bare MgO(100), ligand transfer O* + TaF5 → O-TaF4* + F*, which hands F to a top Mg atom (originally bonded to 5 O), 1.41 nm² cell
functional: r2SCAN+rVV10
remark: the saddle may be that of another motion
r(F-Mg) at the TS, bond formed: 1.85 Å
r(Ta-O) at the TS, bond formed: 1.98 Å
tantalum-fluorine distance in the transition-state geometry, for the bond that breaks: 4.50 Å
lower bound on the imaginary frequency of the first-order saddle point: 111 1/cm